DFT results

CuTh2(PO4)3 [C2/c] | r2SCAN | vib. free energy (50 K) 85 meV atom⁻¹ | vib. free energy (100 K) 83 meV atom⁻¹ | vib. free energy (200 K) 73 meV atom⁻¹ | vib. free energy (298 K) 56 meV atom⁻¹ | vib. free energy (600 K) -27 meV atom⁻¹ | vib. free energy (1000 K) -190 meV atom⁻¹
triclinic Ca(HSeO3)2·H2O [P-1, #2] | r2SCAN | single-axis rms displacement u_rms (Ca, 0 K) 0.049 Å | single-axis rms displacement u_rms (H, 0 K) 0.134 Å | single-axis rms displacement u_rms (Se, 0 K) 0.043 Å | single-axis rms displacement u_rms (O, 0 K) 0.069 Å
hexagonal La3MnInS7 [P6_3, #173], at a temperature of 300 K | r2SCAN | frequency below which phonons contribute 50% of κL in 100 nm grains 35 cm⁻¹ | frequency below which phonons contribute 90% of κL in 100 nm grains 96 cm⁻¹
In2S3 [P61], at 600 K | r2SCAN+rVV10 | cubic force at classical thermal amplitudes (% of harmonic) 26 | 4ph percentage of the scattering rate of heat-carrying modes 15 | Wigner coherence term as a percentage of total κL 20
Ag3SeO3F3 [R3], holes | HSE06 + SOC | highest power factor normalised by the relaxation time at 300 K 16 ×10¹⁰ W/(m K² s) | highest power factor normalised by the relaxation time at 600 K 17 ×10¹⁰ W/(m K² s) | highest power factor normalised by the relaxation time at 900 K 15 ×10¹⁰ W/(m K² s)
cubic Hf3GeO8 [P-43m, #215] | r2SCAN (remark: without LO-TO splitting) | top zone-centre optical mode 761 cm⁻¹
cubic red copper oxide [Pn-3m, #224] | r2SCAN | Cu-projected mean phonon frequency 145 cm⁻¹ | O-projected mean phonon frequency 524 cm⁻¹
rhombohedral magnesium carbodiimide [R-3m, #166] | r2SCAN | specific heat at constant volume at 298 K 0.991 J/g·K
cubic MgZn3S4 [P-43m, #215] | r2SCAN | static relative permittivity 8.0
orthorhombic Sr3VO6 [Cmc2_1, #36] | HSE06 | electronic dielectric constant 5.07 | index of refraction (n) 2.25 | double refraction 1.309 | reflectivity below the band gap 0.148 | electronic part of the polarisability (αel) 22.9 Å³ per formula unit
tetragonal CaIr2Si2 [I4/mmm, #139] | r2SCAN | temperature coefficient of resistance (TCR) at 300 K 0.40 % per K | resistivity ρ at T = 77 K 1.4 μΩ cm | electrical resistivity ρ at 300 K of a 8 nm wire oriented along the most favourable of the three axes 25 μΩ cm | current-weighted carrier mean free path ℓ (300 K) 16 nm | Drude scattering time τ at 300 K 21 fs | Wiedemann–Franz electronic thermal conductivity at 300 K 65 W/(m·K)
hexagonal Cu3Al [P6_3/mmc, #194] | r2SCAN | a-axis plasma energy 7.7 eV | ωp (E ∥ c) 9.2 eV